Simulation summary

Formula & Symmetry & System & Theory & Electron affinity [eV] \\
\hline
Cl3 Rb1 Sn1 & P2$_1$/m, No. 11 & (100) surface plane, 16.5 Å film & PBEsol+D3 & 2.42 \\
antifluorite Ca$_2$Sn & - & (111) surface plane, 8.6 Å film & PBEsol & 2.25 \\